Computed values

[r2SCAN] CdPb2ZnO4 in Imm2, at 7.5 GPa: effective mass of electrons = 0.56 m_e
[optB88-vdW] S2As2O9 in P2_1/c, pressurized to 1 GPa (remark: doubtful: the result may have an error that comes from the set-up or the analysis): effective mass of electrons = 1.66 m_e